PBEsol run on tetragonal SiO₂ (space group I4₁/amd, #141) finished: wavenumber of the lowest-lying optical phonon at the Brillouin zone centre (negative if imaginary) = 337.3 cm⁻¹, average ε_∞ = 3.256, orientationally averaged refractive index in the long-wavelength limit = 1.804, n_e − n_o = 0.018 [experiment: SiO2 (amorphous): electronic permittivity 2.13, refractive index 1.46 (infrared); SiO2 (quartz (amethyst), P3121): size of the birefringence 0.009 (single crystal)]
HSE06 run on rhombohedral Al₅NPAs₃ (space group R3m, #160), at a pressure of 3 GPa finished: calculated lowest direct bandgap = 0.657 eV
PET-OMat-S (machine-learned potential) run on tetragonal WMo₂SiN₂ (space group P4mm, #99) finished: wavenumber of the lowest-lying optical phonon at the Brillouin zone centre (negative if imaginary) = -66.02 cm⁻¹
LDA run on fcc Rh, -1.2% uniaxial strain parallel to [111] finished: density of states within about 0.2 eV of the Fermi energy = 1.230 states/eV per atom, average band velocity magnitude at E_F = 6.418 10⁵ m/s, ΔE vs. the undeformed cell = 3.381 meV per atom, σ_uniaxial (tensile > 0) = -6.914 GPa